{"compound": "amorphous Zr2Al2O7", "system": "reaction Zr-O + H2 → Zr-H + H-O of one molecule with one Zr-O bond, at one 2.12 Å bond picked for a low transition state, with the attacked Zr bonded to 6 O, and the leaving O to 2 Al and 1 Zr at angles of 108° and 130° to the bond", "method": "r2SCAN+rVV10", "remark": "a learned potential made the glass", "zero-point vibrational energy correction for the pre-reactive complex with respect to the separated molecule and glass [eV]": 0.20}
{"compound": "the (0001) surface of layered hexagonal (P63/mmc) GaN", "system": "bare, lowest termination found", "method": "r2SCAN+rVV10", "remark": "not checked against measurements", "E_surf [J m-2]": 0.64}
{"compound": "α-alumina", "system": "Y_{Al}–Hᵢ center, charge 0, spin 1/2, about C1 symmetry, nucleus: Y with 6 O at 2.06 to 2.29 Å, part of the defect, 2.78 Å from the atom with the most spin", "method": "PBEsol on HSE06 geometries", "remark": "this charge is never the stable one", "Voronoi atomic spin population ρ [electrons]": -0.002}
{"compound": "single N atom adsorbed on clean NiAl(110)", "method": "r2SCAN+rVV10", "shortest distance to an Ni atom at the most stable adsorption site [Å]": 1.86, "z_ad − z_top(clean) at the lowest-energy site [Å]": 0.26, "atoms-in-molecules (AIM) charge at the lowest-energy site [e]": -2.02, "adatom local spin magnetic moment, magnitude, by Hirshfeld analysis at the energetically most favorable site [μ_B]": 0.00}